Formula & System & Method & Remark & Initial-state oxygen 1s core-electron binding energy minus its mean value in the film without defects [eV] & Change in the atom's initial-state O 1s binding energy on introducing the defect [eV] \\
\hline
glassy InGaZnO$_4$ & O atom (bonded to 1 Ga and 3 Zn; to 1 Ga and 2 Zn without the defect; 3.81 Å from the defect) at an O vacancy (charge 0; the missing O was bonded to 1 In, 1 Ga and 2 Zn; nearest metals Ga at 1.7 Å, Zn at 1.8 Å, Zn at 2.3 Å, In at 2.4 Å and Zn at 3.2 Å) & DFT-r2SCAN & not checked against measurements; a learned potential made the glass; with the core hole its sign may differ & 0.12 & 0.40 \\